Relaxed structures from a DFT study of PH3 adsorbed on bare Re(0001)

They can include metastable forms and reference structures, such as a clean host or a free molecule. Learned potentials proposed many of the starting structures, and made any amorphous part.

A slab (H3PRe64), relaxed in r2SCAN+rVV10 with the first 32 atoms held:
68
Lattice="11.0061 0 0 -5.503 9.5315 0 0 0 24" pbc="T T F"
Re 0 1.589 5
Re 2.752 1.589 5
Re 5.503 1.589 5
Re 8.255 1.589 5
Re -1.376 3.971 5
Re 1.376 3.971 5
Re 4.127 3.971 5
Re 6.879 3.971 5
Re -2.752 6.354 5
Re 0 6.354 5
Re 2.752 6.354 5
Re 5.503 6.354 5
Re -4.127 8.737 5
Re -1.376 8.737 5
Re 1.376 8.737 5
Re 4.127 8.737 5
Re 1.376 0.794 7.226
Re 4.127 0.794 7.226
Re 6.879 0.794 7.226
Re 9.63 0.794 7.226
Re 0 3.177 7.226
Re 2.752 3.177 7.226
Re 5.503 3.177 7.226
Re 8.255 3.177 7.226
Re -1.376 5.56 7.226
Re 1.376 5.56 7.226
Re 4.127 5.56 7.226
Re 6.879 5.56 7.226
Re -2.752 7.943 7.226
Re 0 7.943 7.226
Re 2.752 7.943 7.226
Re 5.503 7.943 7.226
Re -0.004 1.594 9.535
Re 5.503 1.59 9.514
Re 8.253 1.593 9.505
Re -1.377 3.975 9.517
Re 1.373 3.974 9.509
Re 4.127 3.976 9.512
Re 6.883 3.976 9.514
Re -2.751 6.353 9.517
Re -0.002 6.355 9.51
Re 2.75 6.36 9.522
Re 5.504 6.354 9.508
Re -4.127 8.736 9.533
Re -1.378 8.737 9.508
Re 1.378 8.736 9.52
Re 4.128 8.739 9.54
Re 2.75 1.588 9.566
Re 6.892 0.791 11.593
Re 9.607 0.809 11.627
Re -0.011 3.187 11.588
Re 5.523 3.189 11.58
Re 8.265 3.17 11.606
Re -1.371 5.563 11.606
Re 1.375 5.56 11.596
Re 4.133 5.57 11.598
Re 6.879 5.57 11.611
Re -2.747 7.928 11.586
Re 0.003 7.941 11.596
Re 2.749 7.937 11.61
Re 5.506 7.912 11.631
Re 1.35 0.778 11.709
Re 4.175 0.778 11.659
Re 2.764 3.223 11.655
H 5.469 9.506 12.711
H 4.15 1.044 13.527
P 2.646 1.532 13.546
H 2.963 3.083 13.525

A slab (H3PRe64), relaxed in r2SCAN+rVV10 with the first 32 atoms held:
68
Lattice="11.0061 0 0 -5.503 9.5315 0 0 0 24" pbc="T T F"
Re 0 1.589 5
Re 2.752 1.589 5
Re 5.503 1.589 5
Re 8.255 1.589 5
Re -1.376 3.971 5
Re 1.376 3.971 5
Re 4.127 3.971 5
Re 6.879 3.971 5
Re -2.752 6.354 5
Re 0 6.354 5
Re 2.752 6.354 5
Re 5.503 6.354 5
Re -4.127 8.737 5
Re -1.376 8.737 5
Re 1.376 8.737 5
Re 4.127 8.737 5
Re 1.376 0.794 7.226
Re 4.127 0.794 7.226
Re 6.879 0.794 7.226
Re 9.63 0.794 7.226
Re 0 3.177 7.226
Re 2.752 3.177 7.226
Re 5.503 3.177 7.226
Re 8.255 3.177 7.226
Re -1.376 5.56 7.226
Re 1.376 5.56 7.226
Re 4.127 5.56 7.226
Re 6.879 5.56 7.226
Re -2.752 7.943 7.226
Re 0 7.943 7.226
Re 2.752 7.943 7.226
Re 5.503 7.943 7.226
Re -0.006 1.592 9.508
Re 5.5 1.599 9.504
Re 8.248 1.591 9.507
Re -1.382 3.974 9.52
Re 1.369 3.97 9.536
Re 4.133 3.969 9.504
Re 6.879 3.975 9.519
Re -2.756 6.351 9.52
Re -0.003 6.355 9.511
Re 2.749 6.356 9.519
Re 5.499 6.352 9.512
Re -4.132 8.735 9.507
Re -1.384 8.736 9.538
Re 1.37 8.739 9.521
Re 4.121 8.738 9.518
Re 2.757 1.595 9.587
Re 6.884 0.799 11.604
Re 9.628 0.789 11.591
Re -0.041 3.173 11.598
Re 5.516 3.186 11.585
Re 8.25 3.168 11.604
Re -1.382 5.557 11.614
Re 1.37 5.607 11.612
Re 4.136 5.562 11.606
Re 6.87 5.558 11.611
Re -2.777 7.907 11.597
Re 0.037 7.911 11.614
Re 2.753 7.943 11.605
Re 5.5 7.94 11.595
Re 1.333 0.77 11.66
Re 4.191 0.775 11.693
Re 2.767 3.238 11.694
H 1.365 4.039 12.701
H -1.326 8.695 12.7
H 1.511 0.876 13.526
P 2.886 1.664 13.466

A slab (H3PRe64), relaxed in rev-vdW-DF2 with the first 32 atoms held:
68
Lattice="11.06 0 0 -5.53 9.5782 0 0 0 24.1176" pbc="T T F"
Re 0 1.597 5.024
Re 2.765 1.597 5.024
Re 5.53 1.597 5.024
Re 8.295 1.597 5.024
Re -1.383 3.99 5.024
Re 1.383 3.99 5.024
Re 4.147 3.99 5.024
Re 6.913 3.99 5.024
Re -2.766 6.385 5.024
Re 0 6.385 5.024
Re 2.766 6.385 5.024
Re 5.53 6.385 5.024
Re -4.147 8.78 5.024
Re -1.383 8.78 5.024
Re 1.383 8.78 5.024
Re 4.147 8.78 5.024
Re 1.383 0.798 7.261
Re 4.147 0.798 7.261
Re 6.913 0.798 7.261
Re 9.677 0.798 7.261
Re 0 3.193 7.261
Re 2.765 3.193 7.261
Re 5.53 3.193 7.261
Re 8.295 3.193 7.261
Re -1.383 5.587 7.261
Re 1.383 5.587 7.261
Re 4.147 5.587 7.261
Re 6.913 5.587 7.261
Re -2.766 7.982 7.261
Re 0 7.982 7.261
Re 2.765 7.982 7.261
Re 5.53 7.982 7.261
Re 0.007 1.592 9.569
Re 2.756 1.592 9.572
Re 5.532 1.596 9.557
Re 8.29 1.595 9.555
Re -1.384 3.996 9.555
Re 1.382 3.997 9.56
Re 4.147 3.996 9.557
Re 6.911 3.992 9.564
Re -2.763 6.384 9.557
Re -0.001 6.386 9.563
Re 2.765 6.386 9.563
Re 5.525 6.383 9.557
Re -4.149 8.79 9.572
Re -1.38 8.778 9.562
Re 1.382 8.781 9.563
Re 4.142 8.777 9.56
Re 9.664 0.798 11.648
Re -0.007 3.204 11.648
Re 4.164 0.799 11.65
Re 6.915 0.798 11.668
Re 2.779 3.203 11.651
Re 5.532 3.192 11.664
Re 8.295 3.193 11.662
Re -1.381 5.585 11.668
Re 1.386 5.585 11.661
Re 4.148 5.587 11.672
Re 6.914 5.586 11.664
Re -2.757 7.967 11.651
Re 0.002 7.981 11.659
Re 2.769 7.98 11.661
Re 5.528 7.965 11.651
Re 1.381 0.799 11.758
P 1.388 0.796 14.166
H 0.322 0.175 14.881
H 2.461 0.179 14.873
H 1.389 2.03 14.88

A slab (H3PRe64), relaxed in vdW-DF2 with the first 32 atoms held:
68
Lattice="11.3362 0 0 -5.6681 9.8175 0 0 0 24.72" pbc="T T F"
Re 0 1.637 5.15
Re 2.835 1.637 5.15
Re 5.668 1.637 5.15
Re 8.503 1.637 5.15
Re -1.417 4.09 5.15
Re 1.417 4.09 5.15
Re 4.251 4.09 5.15
Re 7.085 4.09 5.15
Re -2.835 6.545 5.15
Re 0 6.545 5.15
Re 2.835 6.545 5.15
Re 5.668 6.545 5.15
Re -4.251 8.999 5.15
Re -1.417 8.999 5.15
Re 1.417 8.999 5.15
Re 4.251 8.999 5.15
Re 1.417 0.818 7.443
Re 4.251 0.818 7.443
Re 7.085 0.818 7.443
Re 9.919 0.818 7.443
Re 0 3.272 7.443
Re 2.835 3.272 7.443
Re 5.668 3.272 7.443
Re 8.503 3.272 7.443
Re -1.417 5.727 7.443
Re 1.417 5.727 7.443
Re 4.251 5.727 7.443
Re 7.085 5.727 7.443
Re -2.835 8.181 7.443
Re 0 8.181 7.443
Re 2.835 8.181 7.443
Re 5.668 8.181 7.443
Re 0.011 1.63 9.818
Re 2.82 1.63 9.822
Re 5.67 1.636 9.799
Re 8.497 1.635 9.797
Re -1.418 4.095 9.797
Re 1.416 4.096 9.802
Re 4.251 4.096 9.799
Re 7.083 4.092 9.808
Re -2.832 6.543 9.799
Re -0.001 6.545 9.806
Re 2.833 6.545 9.807
Re 5.663 6.542 9.799
Re -4.253 9.014 9.822
Re -1.415 8.998 9.805
Re 1.416 9 9.806
Re 4.246 8.997 9.802
Re 4.272 0.819 11.94
Re 9.902 0.818 11.938
Re -0.008 3.287 11.938
Re 2.85 3.285 11.94
Re -2.824 8.163 11.941
Re 5.665 8.161 11.94
Re 7.088 0.818 11.959
Re 5.67 3.272 11.955
Re 8.503 3.272 11.953
Re -1.415 5.724 11.959
Re 1.421 5.724 11.953
Re 4.252 5.727 11.964
Re 7.087 5.725 11.955
Re 0.002 8.18 11.951
Re 2.839 8.179 11.953
Re 1.416 0.819 12.078
P 1.419 0.818 14.567
H 0.363 0.184 15.27
H 2.495 0.22 15.269
H 1.397 2.048 15.27

A slab (H3PRe64), relaxed in RPBE with the first 32 atoms held:
68
Lattice="11.1348 0 0 -5.5674 9.643 0 0 0 24.2808" pbc="T T F"
Re 0 1.608 5.059
Re 2.784 1.608 5.059
Re 5.567 1.608 5.059
Re 8.352 1.608 5.059
Re -1.392 4.018 5.059
Re 1.392 4.018 5.059
Re 4.175 4.018 5.059
Re 6.96 4.018 5.059
Re -2.784 6.428 5.059
Re 0 6.428 5.059
Re 2.784 6.428 5.059
Re 5.567 6.428 5.059
Re -4.175 8.839 5.059
Re -1.392 8.839 5.059
Re 1.392 8.839 5.059
Re 4.175 8.839 5.059
Re 1.392 0.803 7.311
Re 4.175 0.803 7.311
Re 6.96 0.803 7.311
Re 9.743 0.803 7.311
Re 0 3.214 7.311
Re 2.784 3.214 7.311
Re 5.567 3.214 7.311
Re 8.352 3.214 7.311
Re -1.392 5.625 7.311
Re 1.392 5.625 7.311
Re 4.175 5.625 7.311
Re 6.96 5.625 7.311
Re -2.784 8.036 7.311
Re 0 8.036 7.311
Re 2.784 8.036 7.311
Re 5.567 8.036 7.311
Re 0.009 1.602 9.639
Re 2.773 1.602 9.642
Re 5.57 1.606 9.621
Re 8.347 1.605 9.62
Re -1.393 4.022 9.62
Re 1.392 4.023 9.625
Re 4.175 4.022 9.622
Re 6.958 4.019 9.63
Re -2.782 6.428 9.622
Re -0.001 6.428 9.628
Re 2.784 6.428 9.628
Re 5.563 6.426 9.621
Re -1.39 8.838 9.628
Re 1.391 8.84 9.628
Re 4.171 8.837 9.625
Re -4.177 8.851 9.642
Re 4.193 0.804 11.726
Re 6.962 0.804 11.742
Re 9.729 0.803 11.724
Re -0.007 3.227 11.723
Re 2.797 3.224 11.727
Re 5.57 3.214 11.739
Re 8.351 3.214 11.737
Re -1.391 5.623 11.742
Re 1.396 5.623 11.736
Re 4.176 5.624 11.746
Re 6.961 5.623 11.739
Re -2.776 8.021 11.727
Re 0.003 8.034 11.734
Re 2.787 8.034 11.736
Re 5.565 8.018 11.725
Re 1.391 0.804 11.859
P 1.394 0.802 14.285
H 0.324 0.196 15.007
H 2.454 0.179 15.006
H 1.404 2.032 15.008

A slab (H3PRe64), relaxed in rev-vdW-DF2 with the first 32 atoms held:
68
Lattice="11.06 0 0 -5.53 9.5782 0 0 0 24.1176" pbc="T T F"
Re 0 1.597 5.024
Re 2.765 1.597 5.024
Re 5.53 1.597 5.024
Re 8.295 1.597 5.024
Re -1.383 3.99 5.024
Re 1.383 3.99 5.024
Re 4.147 3.99 5.024
Re 6.913 3.99 5.024
Re -2.766 6.385 5.024
Re 0 6.385 5.024
Re 2.766 6.385 5.024
Re 5.53 6.385 5.024
Re -4.147 8.78 5.024
Re -1.383 8.78 5.024
Re 1.383 8.78 5.024
Re 4.147 8.78 5.024
Re 1.383 0.798 7.261
Re 4.147 0.798 7.261
Re 6.913 0.798 7.261
Re 9.677 0.798 7.261
Re 0 3.193 7.261
Re 2.765 3.193 7.261
Re 5.53 3.193 7.261
Re 8.295 3.193 7.261
Re -1.383 5.587 7.261
Re 1.383 5.587 7.261
Re 4.147 5.587 7.261
Re 6.913 5.587 7.261
Re -2.766 7.982 7.261
Re 0 7.982 7.261
Re 2.765 7.982 7.261
Re 5.53 7.982 7.261
Re 5.529 1.607 9.548
Re 4.156 3.988 9.548
Re -0.004 1.599 9.551
Re 2.773 1.602 9.627
Re 8.291 1.597 9.552
Re -1.388 3.992 9.563
Re 1.378 3.989 9.579
Re 6.915 3.993 9.562
Re -2.768 6.38 9.563
Re 0 6.385 9.554
Re 2.765 6.387 9.562
Re 5.528 6.383 9.556
Re -4.15 8.776 9.551
Re -1.389 8.777 9.581
Re 1.38 8.78 9.563
Re 4.144 8.78 9.561
Re 9.677 0.791 11.647
Re 5.546 3.202 11.64
Re 1.341 0.772 11.711
Re 4.215 0.779 11.743
Re 6.918 0.801 11.659
Re -0.041 3.188 11.655
Re 8.294 3.183 11.661
Re 2.783 3.252 11.743
Re -1.387 5.584 11.669
Re 1.38 5.633 11.666
Re 4.157 5.589 11.662
Re 6.905 5.585 11.667
Re -2.789 7.943 11.654
Re 0.039 7.949 11.668
Re 2.767 7.981 11.659
Re 5.529 7.978 11.651
H 1.369 4.05 12.76
H -1.339 8.739 12.759
P 2.908 1.675 13.531
H 1.518 0.878 13.585

A slab (H3PRe64), relaxed in vdW-DF2 with the first 32 atoms held:
68
Lattice="11.3362 0 0 -5.6681 9.8175 0 0 0 24.72" pbc="T T F"
Re 0 1.637 5.15
Re 2.835 1.637 5.15
Re 5.668 1.637 5.15
Re 8.503 1.637 5.15
Re -1.417 4.09 5.15
Re 1.417 4.09 5.15
Re 4.251 4.09 5.15
Re 7.085 4.09 5.15
Re -2.835 6.545 5.15
Re 0 6.545 5.15
Re 2.835 6.545 5.15
Re 5.668 6.545 5.15
Re -4.251 8.999 5.15
Re -1.417 8.999 5.15
Re 1.417 8.999 5.15
Re 4.251 8.999 5.15
Re 1.417 0.818 7.443
Re 4.251 0.818 7.443
Re 7.085 0.818 7.443
Re 9.919 0.818 7.443
Re 0 3.272 7.443
Re 2.835 3.272 7.443
Re 5.668 3.272 7.443
Re 8.503 3.272 7.443
Re -1.417 5.727 7.443
Re 1.417 5.727 7.443
Re 4.251 5.727 7.443
Re 7.085 5.727 7.443
Re -2.835 8.181 7.443
Re 0 8.181 7.443
Re 2.835 8.181 7.443
Re 5.668 8.181 7.443
Re -0.002 1.638 9.798
Re 5.665 1.646 9.79
Re 8.499 1.637 9.794
Re -1.422 4.091 9.806
Re 1.415 4.086 9.826
Re 4.258 4.086 9.79
Re 7.089 4.094 9.805
Re -2.837 6.541 9.806
Re 0.002 6.545 9.797
Re 2.834 6.547 9.804
Re 5.666 6.543 9.798
Re -4.253 8.998 9.797
Re -1.425 9 9.829
Re 1.414 8.999 9.806
Re 4.247 8.999 9.803
Re 2.843 1.643 9.884
Re 7.091 0.823 11.948
Re 9.922 0.81 11.937
Re -0.05 3.27 11.947
Re 5.691 3.285 11.926
Re -2.861 8.133 11.946
Re 2.836 8.18 11.95
Re 5.668 8.179 11.94
Re 1.37 0.79 12.009
Re 4.327 0.802 12.049
Re 2.86 3.336 12.049
Re 8.503 3.26 11.952
Re -1.421 5.724 11.958
Re 4.262 5.728 11.951
Re 7.076 5.726 11.959
Re 1.414 5.777 11.958
Re 0.044 8.145 11.96
H 1.399 4.162 13.041
H -1.366 8.948 13.042
H 1.653 0.953 13.927
P 3.01 1.733 13.882

A slab (H3PRe64), relaxed in RPBE with the first 32 atoms held:
68
Lattice="11.1348 0 0 -5.5674 9.643 0 0 0 24.2808" pbc="T T F"
Re 0 1.608 5.059
Re 2.784 1.608 5.059
Re 5.567 1.608 5.059
Re 8.352 1.608 5.059
Re -1.392 4.018 5.059
Re 1.392 4.018 5.059
Re 4.175 4.018 5.059
Re 6.96 4.018 5.059
Re -2.784 6.428 5.059
Re 0 6.428 5.059
Re 2.784 6.428 5.059
Re 5.567 6.428 5.059
Re -4.175 8.839 5.059
Re -1.392 8.839 5.059
Re 1.392 8.839 5.059
Re 4.175 8.839 5.059
Re 1.392 0.803 7.311
Re 4.175 0.803 7.311
Re 6.96 0.803 7.311
Re 9.743 0.803 7.311
Re 0 3.214 7.311
Re 2.784 3.214 7.311
Re 5.567 3.214 7.311
Re 8.352 3.214 7.311
Re -1.392 5.625 7.311
Re 1.392 5.625 7.311
Re 4.175 5.625 7.311
Re 6.96 5.625 7.311
Re -2.784 8.036 7.311
Re 0 8.036 7.311
Re 2.784 8.036 7.311
Re 5.567 8.036 7.311
Re -0.004 1.609 9.618
Re 5.566 1.617 9.614
Re 8.347 1.609 9.617
Re -1.397 4.019 9.628
Re 1.387 4.016 9.645
Re 4.184 4.014 9.614
Re 6.962 4.02 9.627
Re -2.786 6.424 9.628
Re 0 6.429 9.618
Re 2.784 6.43 9.627
Re 5.566 6.426 9.62
Re -4.178 8.836 9.617
Re -1.399 8.838 9.647
Re 1.389 8.84 9.629
Re 4.172 8.839 9.627
Re 2.791 1.612 9.697
Re 6.965 0.807 11.734
Re 9.743 0.797 11.722
Re -0.04 3.211 11.731
Re 5.584 3.223 11.717
Re 8.35 3.204 11.734
Re -1.395 5.622 11.743
Re 4.185 5.626 11.736
Re 6.952 5.623 11.741
Re 1.389 5.671 11.742
Re -2.806 7.997 11.73
Re 0.039 8.004 11.744
Re 2.786 8.035 11.734
Re 5.567 8.033 11.726
Re 1.351 0.778 11.794
Re 4.242 0.785 11.826
Re 2.802 3.273 11.827
H 1.387 4.083 12.836
H -1.339 8.803 12.835
P 2.924 1.684 13.621
H 1.535 0.888 13.672
